{"compound": "intermetallic In3Sc2Os", "space_group": "#123", "method": "HSE06", "E_form [eV/atom]": -0.37}
{"compound": "CoAuP (cobalt gold phosphide)", "space_group": "#129", "method": "SevenNet-0 (machine-learned potential)", "E_form [eV/atom]": -0.24}
{"compound": "HfTa3CN3", "space_group": "#156", "method": "r2SCAN+SOC", "E_form [eV/atom]": -1.24}
{"compound": "intermetallic In6BiPt3", "space_group": "#8", "method": "PET-OMat-S (machine-learned potential)", "E_form [eV/atom]": -0.28}
{"compound": "ordered In0.5Ga0.5S0.5Se0.5", "space_group": "#186", "method": "PET-MAD-S 1.6+D3(BJ) (machine-learned potential)", "E_form [eV/atom]": -0.69}
{"compound": "Ti2MnB6 (titanium manganese boride)", "space_group": "#166", "method": "PET-OMat-S (machine-learned potential)", "E_form [eV/atom]": -0.75}
{"compound": "CdInAsS", "space_group": "#160", "method": "r2SCAN+D4", "remark": "doubtful: it includes the strain energy of another functional's geometry", "E_form [eV/atom]": -0.58}
{"compound": "AuSbF6", "space_group": "#148", "method": "HSE06", "E_form [eV/atom]": -1.89}
{"compound": "ordered Cd0.2Zn0.8S0.8Te0.2", "space_group": "#160", "method": "MACE-MPA-0 (machine-learned potential)", "E_form [eV/atom]": -0.67}
{"compound": "intermetallic Ca3Mg", "space_group": "#221", "method": "r2SCAN+SOC", "E_form [eV/atom]": -0.01}
{"compound": "CsYSe2 (cesium yttrium selenide)", "space_group": "#166", "method": "r2SCAN-L", "E_form [eV/atom]": -1.94}
{"compound": "Na2Pd3Se4 (sodium palladium selenide)", "space_group": "#69", "method": "HSE06", "E_form [eV/atom]": -0.75}